Formula & System & Theory & Remark & Outward E$_{kin}$ of WCl after escape (estimate for 13.84 eV recoil) [eV] & Outward E$_{kin}$ of WCl after escape (estimate for 14.78 eV recoil) [eV] \\
\hline
initially bare W(110), then modified (added Cl: 4.7 per nm²) & recoil ejection of WCl from the surface, kick along the outward normal to the group WCl as a whole with ligands that it shared with its neighbours, which has 10 W-W, 1 W-Cl and 2 Cl-W bonds to the surface and whose W lies 1.83 Å below the highest atom, 0.85 nm² cell at 0 K & r2SCAN molecular dynamics & not checked against measurements & 0.68 & 1.71 \\